Calculations on the (110) surface plane of Al8Cu2Co3 (Cmmm) (6.5 Å thick layer) with LDA yield a N(E) within ~0.2 eV of EF of 0.577 states/eV per atom.
Calculations on a 2D slab of vanadium(IV) oxybromide (Immm) (1L) with rVV10 yield a N(E) within ~0.2 eV of EF of 0.418 states/eV per atom, a near-EF spin polarization of 99.97 % and a largest atomic spin magnetic moment of 0.852 Bohr magnetons.
Calculations on a (001) thin film of PtCo (film thickness ~7 Å) with r2SCAN+SOC yield a N(E) within ~0.2 eV of EF of 1.065 states/eV per atom, a largest atomic spin magnetic moment of 2.032 Bohr magnetons and a largest absolute orbital contribution to an atom's magnetic moment of 0.076 Bohr magnetons.
With BEEF-vdW, we obtain for the (001) surface plane of NiCo5Mn6 (Immm) (18.0 Å thick layer) a N(E) within ~0.2 eV of EF of 0.914 states/eV per atom, a near-EF spin polarization of 50.35 % and a largest atomic spin magnetic moment of 3.450 Bohr magnetons.
Calculations on the (101) surface of SrCa2Zn3 (P4/mmm) (10.5 Å film) with HSE yield a N(E) within ~0.2 eV of EF of 0.451 states/eV per atom.
Calculations on the (10-10) surface plane of Co5Ir (P-62m) (15.1 Å thick layer) with r²SCAN yield a N(E) within ~0.2 eV of EF of 0.766 states/eV per atom, a near-EF spin polarization of -65.17 % and a largest atomic spin magnetic moment of 2.159 Bohr magnetons.
Calculations on a (100) thin film of ZnCaBa (~14 Å thick, indexed on the ordered crystal's axes) with LDA yield a N(E) within ~0.2 eV of EF of 0.884 states/eV per atom.
With rev-vdW-DF2, we obtain for the (001) surface plane of In2IrLa (Cmcm) (4.1 Å thick layer) a N(E) within ~0.2 eV of EF of 1.278 states/eV per atom.